Crystal	Space group	System	experiment	Theory	Result
Ti4AlPN2	P-6m2	-	-	r2SCAN	ρλ along the worst axis 22.5 ×10⁻¹⁶ Ω m²
triclinic C₁₅H₁₃BrO₅S	P-1	-	-	r²SCAN+rVV10	Vzz(S) 8.55 ×10²¹ V/m²; (Vxx − Vyy)/Vzz at the S site 0.13; magnitude of the S quadrupole coupling constant 14.3 MHz; highest NQR transition frequency for S 7.19 MHz; Vzz(Br) 76.3 ×10²¹ V/m²; (Vxx − Vyy)/Vzz at the Br site 0.10
monoclinic NaYSi₂O₆	P2₁/c	-	-	r2SCAN	Vzz(Na) 1.17 ×10²¹ V/m²; (Vxx − Vyy)/Vzz at the Na site 0.45; magnitude of the Na quadrupole coupling constant 2.94 MHz; highest NQR transition frequency for Na 1.52 MHz; Vzz(Y) -3.59 ×10²¹ V/m²; (Vxx − Vyy)/Vzz at the Y site 0.84
ScMgIrPd	P4mm	-	-	r2SCAN	Im ε_inter at ħω = 3 eV 8.3; Im ε_inter at ħω = 5 eV 9.9
TaSe3	Pmmn	-	TaSe3 (P21/m): band gap 0 eV (a metal, no gap)	HSE06	bandgap calculated with spin–orbit coupling (SOC) 0.00 eV
BaS2	C2/c	-	density 3.84 g/cm³ (YbS2 type, single crystal, X-ray density, X-ray diffraction)	r²SCAN+rVV10	E_hull 6 meV/atom; E_coh per atom 4.48 eV/atom; theoretical density 3.82 g/cm3
monoclinic Co₂Ni₂Pt₅	C2/m	-	-	r2SCAN	ρλ along the worst axis 11.2 ×10⁻¹⁶ Ω m²; spin polarization of the current 35 %
tetragonal K₃Cr(O₂)₄	I-42m	-	-	r2SCAN	closest O–O contact distance 1.43 Å; nearest-neighbour bond length d(Cr–O) 1.87 Å; nearest-neighbour bond length d(K–O) 2.66 Å
tetragonal CaMgPdGe₂	I-4m2	-	-	r2SCAN	reflectance (λ = 450 nm) 43 %; reflectance (λ = 550 nm) 43 %; reflectance (λ = 633 nm) 42 %; reflectance (λ = 650 nm) 42 %
monoclinic Zr(PO₄)F	C2/c	-	-	r2SCAN	Vzz(F) 6.77 ×10²¹ V/m²; (Vxx − Vyy)/Vzz at the F site 0.21
KPbCuCl6	C2	-	-	r²SCAN+rVV10	heat of formation -1.22 eV/atom
cubic K₄UTa₃O₁₂	Im-3m	-	-	r²SCAN+U	E_hull 29 meV/atom; theoretical density 6.94 g/cm3
Fe5Ge	P-3m1	-	-	r2SCAN	11 component of the elastic stiffness tensor in Voigt notation 273 GPa; 12 component of the elastic stiffness tensor in Voigt notation 124 GPa; 13 component of the elastic stiffness tensor in Voigt notation 82.2 GPa; 33 component of the elastic stiffness tensor in Voigt notation 362 GPa; 44 component of the elastic stiffness tensor in Voigt notation 42.7 GPa; 14 component of the elastic stiffness tensor in Voigt notation -48.0 GPa
orthorhombic V₆Mn₅Ir	Immm	Ir-193 Mossbauer data	-	r2SCAN	chemical isomer shift of Ir relative to iridium metal 2.29 mm/s
cubic BaNi₃As₃	Pm-3n	-	-	r2SCAN	average imaginary part of the interband relative permittivity (800–2500 nm) 40
orthorhombic AgInHfS₃	Cmcm	-	-	r2SCAN	effective mass of electrons along the crystallographic a axis 0.21 mₑ; conduction-band effective mass along b 0.94 mₑ; electron effective mass along c 2.8 mₑ
tetragonal MgCu₄ZnAl₂	P4/mmm	-	-	r2SCAN	DOS(EF) 0.19 per eV per atom
tetragonal Mg₁₄ZnNiO₁₆	P4/mmm	-	-	r2SCAN	MFA critical temperature Tc 241 K; Weiss temperature -226 K; spin wave (SW) bandwidth WSW 67 meV; maximum magnon velocity 43 km s⁻¹; minimum magnon velocity v_min 1.6 km s⁻¹
orthorhombic KLiY₂O₄	Cmcm	-	-	r2SCAN	heat of formation -3.09 eV/atom
cubic Hf₂CoNi	Fm-3m	-	-	r2SCAN	free-carrier plasma energy without interband screening 4.46 eV; lowest plasmon frequency 18.04 eV; fraction of incident sunlight absorbed by an opaque specimen 45 %; daylight transmission at 10 nm thickness 30 %; average imaginary part of the interband relative permittivity (800–2500 nm) 32
orthorhombic Sc₃Ga₃Si	Imm2	-	-	r2SCAN	heat of formation -0.65 eV/atom
tetragonal Rb₂SrCuF₆	I4/mmm	-	-	r2SCAN	computed energy gap 1.26 eV
orthorhombic Ag₃SeF₂	Immm	-	-	r2SCAN	average Bader volume of Ag 18.0 Å^3; average Bader volume of Se 21.9 Å^3; average Bader volume of F 12.3 Å^3
orthorhombic Mn₅Ru₆Ge	Cmmm	-	-	r2SCAN	3d-projected electron count per Mn site in the occupied bands 5.5; manganese 3d band centre (filled states only, Fermi level at zero) -2.82 eV; 4d-projected electron count per Ru site in the occupied bands 7.4; ruthenium 4d band centre (filled states only, Fermi level at zero) -2.73 eV; 4s-projected electron count per Ge site in the occupied bands 1.4; germanium 4s band centre (filled states only, Fermi level at zero) -9.69 eV
monoclinic ZnC₄O₄·2H₂O	C2/c	-	-	HSE06	computed lowest direct bandgap 5.53 eV; bandgap calculated with spin–orbit coupling (SOC) 5.47 eV
monoclinic KSeO₂F	P2₁/m	-	-	r2SCAN	VB1–VB2 splitting 0.00 eV
monoclinic Pd₆Ag₅Au	C2/m	-	-	r2SCAN	reflectance (λ = 450 nm) 56 %; reflectance (λ = 550 nm) 57 %; reflectance (λ = 633 nm) 59 %; reflectance (λ = 650 nm) 60 %
monoclinic Mn₂Ti₂O₇	C2/m	-	-	r²SCAN+U	average volume per atom 12.4 A^3/atom
orthorhombic MnS₂	Pnnm	-	-	r2SCAN	ħω_p 3.05 eV; r.m.s. Fermi speed 5.12 ×10⁵ m/s; ρλ 28.3 ×10⁻¹⁶ Ω m²; lowest Drude plasma frequency 2.41 eV; largest principal plasma frequency 3.48 eV; resistivity scaling figure of merit ρλ for the best axis 22.2 ×10⁻¹⁶ Ω m²
tetragonal Ag₂CuSnS₄	I-4	-	-	r2SCAN	perceptual lightness L* 53; color coordinate a* -4; CIELAB b* (+ yellow, − blue) 4; CIELAB chroma 5
tetragonal CaLaY₂	P4mm	-	-	r2SCAN	average Bader charge of Ca 0.93 e; average Bader charge of La -0.47 e
monoclinic Y₃ZnTe	C2/m	-	-	r²SCAN+rVV10	4d-projected electron count per Y site in the occupied bands 2.2; yttrium 4d band centre (filled states only, Fermi level at zero) -1.60 eV; 3d-projected electron count per Zn site in the occupied bands 9.9; zinc 3d band centre (filled states only, Fermi level at zero) -7.13 eV; 5s-projected electron count per Te site in the occupied bands 1.6; tellurium 5s band centre (filled states only, Fermi level at zero) -12.55 eV